Computed values

At the HSE06-D3(BJ)//r²SCAN+rVV10 level, the etch step (*Si)SiF3 + HF(g) → *SiH + SiF4(g) (HF breaking the last Si-Si back bond; once the site has reacted with 2 HF) on Si(100) 2×1 with both atoms of every dimer bearing one H (1.18 nm² supercell) (remark: r2SCAN+rVV10 missed its lab check on barriers) shows an activation barrier (from the adsorbed state) of 1.63 eV, a transition-state energy (relative to the separated reactants) of 1.43 eV, a reverse barrier (from the adsorbed products) of 3.01 eV and an overall barrier (largest rise from any state to a later one, desorption included) of 1.63 eV. At the rev-vdW-DF2//r²SCAN+rVV10 level, the etch step CCl4(g) → CCl3 (near the surface, with no covalent bond to it) + Cl (on 1 Al), where the CCl3 is held as a cation (CCl4 breaking its C-Cl bond) on bare alpha-Al2O3(0001) (1.37 nm² supercell) (remark: not checked against measurements) shows an activation barrier (from the adsorbed state) of 0.35 eV, a transition-state energy (relative to the separated reactants) of -0.27 eV and an overall barrier (largest rise from any state to a later one) of 0.35 eV. At the rev-vdW-DF2//r²SCAN+rVV10 level, the reaction H* + H* → H2(g) (recombinative desorption) at the two atoms of one dimer (Ge-H and Ge-H) on Si(001) surface with a 2×1 surface unit cell and H termination (2.36 nm² supercell) (remark: r2SCAN+rVV10 missed its lab check on barriers) shows an activation barrier of 2.04 eV and a reverse barrier (from the adsorbed products) of 0.93 eV. According to r²SCAN+rVV10, the etch step (*O)2SiF2 + SF4(g) → (*O)SiF3 + *OSF3 (SF4 breaking the Si-O back bond) on OH-terminated α-quartz SiO2(0001) (geminal silanols, 9.7 OH/nm²) (cell area 1.44 nm²) (remark: this method missed its lab check on barriers) has an activation barrier (from the adsorbed state) of 2.21 eV, a transition-state energy (relative to the separated reactants) of 1.64 eV and a reverse barrier of 0.32 eV. According to rev-vdW-DF2//r²SCAN+rVV10, the ligand transfer F* + AlCl(CH3)2 → CH3* + AlFCl(CH3), which hands CH3 to a top Hf atom (originally bonded to 5 F and 3 O) on fluorinated monoclinic HfO2(-111) surface at a F coverage of 18.3 nm⁻² (1.31 nm² supercell) (remark: r2SCAN+rVV10 missed its lab check on barriers; a higher saddle may lie on the way; other bonds change too; the barrier may be largely the molecule's release from another site; the starting site has a lower form; the surface is metastable, as it has a lower form) has an activation barrier (from the adsorbed state) of 1.10 eV, a transition-state energy (relative to the separated reactants) of -0.06 eV, a reverse barrier (from the adsorbed products) of 0.68 eV and an overall barrier (largest rise from any state to a later one, desorption included) of 1.55 eV. At the r²SCAN+rVV10 level, the reaction N-H* + SiH2(NEt2)2 → N-SiH(NEt2)2* + H2 (SiH2(NEt2)2 = bis(diethylamino)silane) on amorphous Si3N4 with 4.3 NH2 and 4.3 NH per nm² (2.33 nm² cell) (remark: this method missed its lab check on barriers; its edge-sharing tetrahedra may be unusually reactive; one patch of a glass that a learned potential made; the slab has a lower form) shows an activation barrier (from the adsorbed state) of 1.48 eV and a transition-state energy (relative to the separated reactants) of 0.57 eV. At the r²SCAN+rVV10 level, the reaction Si2H6(g) → SiH3* + SiH3* (dissociative adsorption) at the two atoms of one dimer (bare Si and bare Si) on H-passivated Si0.75Ge0.25(001)-2×1, except at the reaction site (2.41 nm² supercell) (remark: this method missed its lab check on barriers; one random arrangement of the alloy) shows an activation barrier (from the adsorbed state) of 0.42 eV, a transition-state energy (relative to the separated reactants) of -0.02 eV, a reverse barrier of 2.66 eV and an overall barrier (largest rise from any state to a later one) of 0.42 eV. According to r²SCAN+rVV10, the reaction [C5H4N]* + Ru(dmbd)(CO)3 → [C5H4N]Ru(dmbd)(CO)2* + CO (Ru(dmbd)(CO)3 = tricarbonyl(2,3-dimethylbutadiene)ruthenium) at a full inhibitor layer of pyridine (bound by pyridine → C5H4N* + ½ H2; 4.5 per nm²) on clean TiN(100) (surface cell area 1.78 nm²) (remark: not checked against measurements; a structure isn't fully relaxed; from a constrained structure, not a true saddle; its electronic state is in doubt) has an activation barrier (from the adsorbed state) of 6.14 eV. According to optB88-vdW//r²SCAN+rVV10, the reaction C4H11OSi* + H2O → SiMe3(OMe) + OH* at a full inhibitor layer of methoxytrimethylsilane (bound by SiMe3(OMe) → SiC4H11O* + ½ H2; 2.7 per nm²) on clean (110) surface of tungsten (surface cell area 1.48 nm²) (remark: r2SCAN+rVV10 missed its lab check on layers' densities and losses; some of the layer's molecules broke further as it was packed) has an activation barrier (from the adsorbed state) of 0.56 eV, a transition-state energy (relative to the separated reactants) of 0.21 eV, a reaction energy (from the separated reactants to the adsorbed products) of -0.99 eV, a reaction energy (from the separated reactants to the separated products) of -0.42 eV and a desorption energy of the gaseous product of 0.57 eV. According to optB88-vdW//r²SCAN+rVV10, the reaction Hf(NEtMe)4 → Hf(NEtMe)3* + NEtMe* (Hf(NEtMe)4 = tetrakis(ethylmethylamido)hafnium) on amorphous WO3 with an OH density of 4.1 nm⁻², as a model of native W oxide (surface cell area 1.46 nm²) (remark: r2SCAN+rVV10 missed its lab check on barriers; from a constrained structure, not a true saddle; one patch of a glass that a learned potential made) has an activation barrier (from the adsorbed state) of 0.28 eV and a transition-state energy (relative to the separated reactants) of -1.77 eV. According to r²SCAN+rVV10, the reaction SiH2(g) + CH3* → CH2(SiH3)* (insertion in a surface bond) at a surface C atom at a step's edge on otherwise H-covered 4H-SiC(0001) with bilayer steps (a neighbouring C bears H, 2.62 nm² cell) (remark: not checked against measurements) has an activation barrier (from the adsorbed state) of 1.05 eV and a reverse barrier of 2.73 eV. At the r²SCAN+rVV10 level, the ligand transfer F* + TiCl4 → Cl* + TiFCl3, which hands Cl to the added Hf atom (originally bonded to 6 F) on HfF4(100) with an extra HfF4 formula unit (1.52 nm² supercell) (remark: this method missed its lab check on barriers; a higher saddle may lie on the way) shows an activation barrier (from the adsorbed state) of 0.17 eV, a transition-state energy (relative to the separated reactants) of -0.98 eV, a reverse barrier (from the adsorbed products) of 0.06 eV and an overall barrier (largest rise from any state to a later one, desorption included) of 1.20 eV.